First-principles data

ScTaFe₂ (#225), (110) surface, 4.3 Å film | r²SCAN (remark: doubtful) | near-Fermi-level density of states (DOS, window half-width ≈ 0.2 eV) 1.358 states/eV per atom
L12 AlFe₃ (#221) | GGA-PBEsol | near-Fermi-level density of states (DOS, window half-width ≈ 0.2 eV) 0.614 states/eV per atom | average electron speed at the Fermi level 2.818 10⁵ m/s | spin polarization near EF -13.09 % | max. atomic spin moment ms 2.276 Bohr magnetons [experiment: AlFe3 (D03, Fm-3m): ordered moment 2.14 μB (for Fe, the other Fe site, not Fe1)]
K₂PbSiTe₄ (#12), (010) surface, 10.5 Å film | GGA-PBE | near-Fermi-level density of states (DOS, window half-width ≈ 0.2 eV) 0.355 states/eV per atom
PtNiSe₂ (#160), sheet, 1 layer | PBE+D3(BJ) | near-Fermi-level density of states (DOS, window half-width ≈ 0.2 eV) 0.625 states/eV per atom
IrSn₂ (#225), (111) surface, 14.7 Å film | r²SCAN | near-Fermi-level density of states (DOS, window half-width ≈ 0.2 eV) 0.549 states/eV per atom
Hf₃C₂N (#71), (001) surface, 14.6 Å film | GGA-PBEsol | near-Fermi-level density of states (DOS, window half-width ≈ 0.2 eV) 0.354 states/eV per atom
Zn2Sn2Se3Te3 (Cm), sheet, 1 layer | PBEsol+D3(BJ) | near-Fermi-level density of states (DOS, window half-width ≈ 0.2 eV) 0.333 states/eV per atom
RhBi, (10-10) film, about 7 Å thick, with Mg for the outermost Bi | GGA-PBEsol (remark: doubtful) | near-Fermi-level density of states (DOS, window half-width ≈ 0.2 eV) 0.595 states/eV per atom
Fe3NiB2 (Fmm2) | GGA-PBEsol | near-Fermi-level density of states (DOS, window half-width ≈ 0.2 eV) 0.747 states/eV per atom | spin polarization near EF -17.59 % | max. atomic spin moment ms 1.974 Bohr magnetons
TiNiGe₂ (#31), (100) surface, 5.8 Å film | r²SCAN | near-Fermi-level density of states (DOS, window half-width ≈ 0.2 eV) 0.742 states/eV per atom
HfVSe₄ (#14), (001) surface, 6.0 Å film | r²SCAN | near-Fermi-level density of states (DOS, window half-width ≈ 0.2 eV) 0.257 states/eV per atom | spin polarization near EF 82.02 % | max. atomic spin moment ms 1.265 Bohr magnetons
B2 CoAl (Pm-3m) | WC | near-Fermi-level density of states (DOS, window half-width ≈ 0.2 eV) 0.448 states/eV per atom | average electron speed at the Fermi level 3.082 10⁵ m/s
SnCSi₆ (#160) | DFT-LDA | near-Fermi-level density of states (DOS, window half-width ≈ 0.2 eV) 0.091 states/eV per atom
ThNi, (100) film, about 14 Å thick, with Zr for the outermost Th | GGA-PBEsol | near-Fermi-level density of states (DOS, window half-width ≈ 0.2 eV) 1.047 states/eV per atom
NiZn, (110) film, about 12 Å thick, with Li for the outermost Zn | DFT-LDA (remark: doubtful) | near-Fermi-level density of states (DOS, window half-width ≈ 0.2 eV) 0.501 states/eV per atom
CuAuSn (#139), (001) surface, 6.5 Å film | DFT-LDA (remark: doubtful) | near-Fermi-level density of states (DOS, window half-width ≈ 0.2 eV) 0.325 states/eV per atom
ZrTiGe₂Si₂ (#5), (100) surface, 4.4 Å film | GGA-PBEsol | near-Fermi-level density of states (DOS, window half-width ≈ 0.2 eV) 0.597 states/eV per atom
ZrTiSe₃Te (#6), sheet, 2 layers | r2SCAN+D3(BJ) (remark: doubtful: differences from other cells or methods may come from unequal k-meshes, smearings or other settings) | near-Fermi-level density of states (DOS, window half-width ≈ 0.2 eV) 0.158 states/eV per atom
RuCoZnGe (#216), (110) surface, 8.2 Å film | GGA-PBEsol | near-Fermi-level density of states (DOS, window half-width ≈ 0.2 eV) 0.924 states/eV per atom
WMoGeSi3 (P4mm), (110) surface, 6.9 Å film | GGA-PBE | near-Fermi-level density of states (DOS, window half-width ≈ 0.2 eV) 0.679 states/eV per atom
ordered Ge₂.₅Si₀.₅C (#156) | GGA-PBE | near-Fermi-level density of states (DOS, window half-width ≈ 0.2 eV) 0.120 states/eV per atom
HfCd (#129), (110) surface, 6.4 Å film | r2SCAN+D3(BJ) (remark: doubtful) | near-Fermi-level density of states (DOS, window half-width ≈ 0.2 eV) 1.079 states/eV per atom
HfTaSn₂S₈ (#10), sheet, 1 layer | rev-vdW-DF2 | near-Fermi-level density of states (DOS, window half-width ≈ 0.2 eV) 0.143 states/eV per atom
BAlSb₂ (#160) | GGA-PBE (remark: doubtful) | near-Fermi-level density of states (DOS, window half-width ≈ 0.2 eV) 0.045 states/eV per atom
rock-salt TiN (Fm-3m), (001) surface, 4.2 Å film | GGA-PBEsol | near-Fermi-level density of states (DOS, window half-width ≈ 0.2 eV) 0.516 states/eV per atom
TiMo (#67), (010) surface, 9.1 Å film | GGA-PBEsol | near-Fermi-level density of states (DOS, window half-width ≈ 0.2 eV) 1.415 states/eV per atom
TiIrSi2 (Pmn21), (100) surface, 5.9 Å film | GGA-PBE | near-Fermi-level density of states (DOS, window half-width ≈ 0.2 eV) 0.624 states/eV per atom
RhCo (#166), (101̄0) surface, 5.3 Å film | GGA-PBE | near-Fermi-level density of states (DOS, window half-width ≈ 0.2 eV) 1.545 states/eV per atom | spin polarization near EF -37.64 % | max. atomic spin moment ms 2.032 Bohr magnetons
TaMoN₂ (#164), (101̄0) surface, 7.5 Å film | GGA-PBEsol | near-Fermi-level density of states (DOS, window half-width ≈ 0.2 eV) 0.399 states/eV per atom
NaLiTi₂O₄ (#12), (010) surface, 5.8 Å film | GGA-PBEsol | near-Fermi-level density of states (DOS, window half-width ≈ 0.2 eV) 0.372 states/eV per atom
ordered Zr₀.₅Ti₀.₅Si₂ (#22), (110) surface, 6.4 Å film | GGA-PBE | near-Fermi-level density of states (DOS, window half-width ≈ 0.2 eV) 0.534 states/eV per atom
NiAl, (110) film, about 8 Å thick | GGA-PBE | near-Fermi-level density of states (DOS, window half-width ≈ 0.2 eV) 0.532 states/eV per atom